DFT results

## isolated neutral Zn–Cs atom pair, lowest-lying state found, measured from the free-atom dissociation limit
scalar-relativistic PBE0 results
remark: not checked against measurements
interaction energy (1.3 Å apart): 52.69 eV
interaction energy (1.4 Å apart): 36.63 eV
interaction energy (1.5 Å apart): 25.81 eV
interaction energy (1.6 Å apart): 18.44 eV
interaction energy (1.8 Å apart): 9.860 eV
interaction energy (2 Å apart): 5.601 eV

## a-InGaZnO4 cooled at a rate of 270 × 10¹² K/s, In atom (bonded to 5 O; to 6 O without the defect; 2.50 Å from the defect) at an O vacancy holding one H (charge +1; as H on metal; the missing O was bonded to 2 In and 1 Ga; nearest metals Ga at 1.9 Å, In at 2.1 Å, In at 2.5 Å, Ga at 3.5 Å and In at 3.5 Å)
r²SCAN results
remark: such values missed their lab check, which had only other elements; a learned potential made the glass
quadrupole coupling C_Q of ¹¹⁵In: 281 MHz
field-gradient asymmetry η: 0.50